DFT results

pristine Cu2O(111), ordered monolayer of the thiol C6H6S (R-SH → RS* + H*, R = phenyl, H* on a surface anion) / rev-vdW-DF2 (remark: this kind of calculation missed its lab check; a non-stoichiometric surface may be more stable; at one density or more, the molecules pull a cation off the surface, and may etch it; at one density or more, includes a rearrangement of the surface) / molecular surface concentration (3.23 or 4.84, whichever has the lower energy per molecule) 3.23 molecules/nm²
adsorbate-free Ru(0001) surface, ordered monolayer of the alkyne C6H10 (R-C≡CH → RCC* + ½ H2, R = butyl) / optB88-vdW on rev-vdW-DF2 geometries (remark: this kind of calculation missed its lab check) / coverage Γ of lowest E per molecule (tested at 3.97, 4.54 and 5.29) 3.97 molecules/nm²
bare (-111) surface of the monoclinic polymorph of HfO2, ordered monolayer of the sulfonic acid C12H26O3S (R-SO3H → RSO3* + H*, R = dodecyl, H* on a surface anion) / rev-vdW-DF2 (remark: this kind of calculation missed its lab check) / molecular surface concentration (2.29 or 4.58, whichever has the lower energy per molecule) 2.29 molecules/nm²
bare TiN(100), ordered monolayer of the carboxylic acid C11H5F17O2 (R-COOH → RCOO* + ½ H2, R = 1H,1H,2H,2H-perfluorodecyl) / optB88-vdW on rev-vdW-DF2 geometries (remark: this kind of calculation missed its lab check) / coverage Γ of lowest E per molecule (tested at 2.8, 3.2 and 3.74) 3.74 molecules/nm²
bare Mo(110), ordered monolayer of the amine C12H27N (R-NH2 → RNH2*, R = dodecyl) / BEEF-vdW on rev-vdW-DF2 geometries (remark: this kind of calculation missed its lab check) / coverage Γ of lowest E per molecule (tested at 3.58, 4.09 and 4.77) 3.58 molecules/nm²
adsorbate-free W(110) surface, ordered monolayer of the carboxylic acid C11H5F17O2 (R-COOH → RCOO* + ½ H2, R = 1H,1H,2H,2H-perfluorodecyl) / r2SCAN+rVV10 on rev-vdW-DF2 geometries (remark: this kind of calculation missed its lab check; at one density or more, a carboxylate has bent over, and binds through its carbon too) / coverage Γ of lowest E per molecule (tested at 2.36, 2.83 and 3.54) 2.36 molecules/nm²
hydroxylated α-Al2O3(0001) (15.3 bridging OH/nm²), ordered monolayer of the silanetriol C10H7F17O3Si (O-H* + R-Si(OH)3 → O-Si(OH)2R* + H2O, R = 1H,1H,2H,2H-perfluorodecyl) / r2SCAN+rVV10 on rev-vdW-DF2 geometries (remark: this kind of calculation missed its lab check; the silanes aren't cross-linked) / molecular surface concentration (2.56 or 3.41, whichever has the lower energy per molecule) 2.56 molecules/nm²
adsorbate-free Cu(111) surface, ordered monolayer of the phosphonic acid C6H7O3P (R-PO(OH)2 → RPO3* + H2, R = phenyl) / r2SCAN+rVV10 on rev-vdW-DF2 geometries (remark: this kind of calculation missed its lab check; at one density or more, includes a rearrangement of the surface; at one density or more, without spin, though the layer may be magnetic) / coverage Γ of lowest E per molecule (tested at 3.64, 4.55 and 5.21) 4.55 molecules/nm²
bare (001) surface of the monoclinic polymorph of WO3, ordered monolayer of the carboxylic acid C5H10O2 (R-COOH → RCOO* + H*, R = butyl, H* on a surface anion) / optB88-vdW on rev-vdW-DF2 geometries (remark: this kind of calculation missed its lab check; at one density or more, protons moved, so the layer isn't quite the equation's product) / molecular surface concentration (1.84 or 3.69, whichever has the lower energy per molecule) 1.84 molecules/nm²
bare (-111) surface of the monoclinic polymorph of ZrO2, ordered monolayer of the phosphonic acid C2H7O3P (R-PO(OH)2 → RPO3H* + H*, R = ethyl, H* on a surface anion) / rev-vdW-DF2 (remark: this kind of calculation missed its lab check; at one density or more, a proton has passed between the heads, so the equation gives their average form; at one density or more, protons moved, so the layer isn't quite the equation's product) / molecular surface concentration (2.25 or 4.51, whichever has the lower energy per molecule) 2.25 molecules/nm²
α-quartz SiO2(0001) with 9.7 geminal silanols per nm², ordered monolayer of the silanetriol C12H25F3O3Si (O-H* + R-Si(OH)3 → O-Si(OH)2R* + H2O, R = 12,12,12-trifluorododecyl) / rev-vdW-DF2 (remark: this kind of calculation missed its lab check; the silanes aren't cross-linked; at one density or more, includes a rearrangement of the surface) / molecular surface concentration (3.25 or 4.87, whichever has the lower energy per molecule) 3.25 molecules/nm²